Computed values

crystal	space group	system	functional	remark	²⁹Si isotropic hf coupling (Axx + Ayy + Azz)/3 [MHz]	²⁹Si dipolar hyperfine coupling T (A∥ = a_iso + 2T) [MHz]
diamond cubic Si	Fd-3m	substitutional Ge adjacent to H at an interstitial site (Ge_{Si}–H_{i}), charge 0, spin 1/2, about C3v symmetry, nucleus: Si with 4 Si at 2.35 to 2.36 Å, 5.75 Å from the atom with the most spin, mean of 3 alike	PBEsol on HSE06 geometries	this charge is never the stable one; probably depends on the cell's size; the isotropic part lacks core polarization	-12.1	-0.22
4H-SiC	-	C on the Si site adjacent to the Si vacancy (CSi–VSi), 4H polytype, charge -3, spin 1/2, on the hexagonal site of Si and the quasi-cubic site of Si, about Cs symmetry, nucleus: Si with 4 C at 1.86 to 1.92 Å, 1.88 Å from the atom with the most spin, mean of 2 alike	DD-PBE0 on HSE06 geometries	the isotropic part lacks core polarization	35.3	1.05
beta-Si3N4	P63/m	interstitial C, charge -1, spin 1/2, about Cs symmetry, nucleus: Si with 4 N at 1.73 to 1.74 Å, 4.8 Å from the atom with the most spin, mean of 2 alike	DFT-HSE06	the isotropic part lacks core polarization	-2.74	-0.26